The Te–Te complex (TeSi–TeSi) in Si-I (charge +1, spin 1/2, about C3v symmetry, nucleus: Te with 3 Si at 2.57 Å, part of the defect, 4.18 Å from the atom with the most spin) was studied in HSE06 (remark: probably depends on the cell's size; the isotropic part lacks core polarization; in a test radical the isotropic part was over 25% off the all-electron value), where its smallest-magnitude eigenvalue of the ¹²⁵Te hyperfine tensor A equals -206 MHz, its tellurium-125 hyperfine principal value, middle by magnitude equals -206 MHz and its ¹²⁵Te Azz (principal hyperfine value of largest magnitude) equals -234 MHz.